Computed values

Compound; System; Theory; Remark; Al 2p3/2 binding energy (referenced to the vacuum level of the adsorbate-free surface, calibrated to one measured line) [eV]
amorphous Al2O3 with 7.2 OH groups/nm²; Al atom (bonded to C and 2 Cl, and to O of the surface) of intact adsorbed AlMeCl2, coverage 0.90 per nm²; HSE06 ΔSCF on r2SCAN+rVV10 geometries; "its lab check passed, but had no case like this; one small patch, and a learned potential made the glass; the surface is metastable, as it has a lower form; its calibration, in a metal, may not carry over"; 79.51
clean (10-10) surface of AlN; "surface Al atom (bonded to 3 N, and to C of the adsorbate; 0.2 Å above the adsorbate-free surface's top heavy atom) beside reacted SiMe3(NMe2) (split into C4H12NSi (on Al and N) and CH3 (on Al)), coverage 1.08 per nm²"; r2SCAN ΔSCF on r2SCAN+rVV10 geometries; "its lab check passed, but had no case like this; its calibration, in a metal, may not carry over; other products may be lower"; 77.97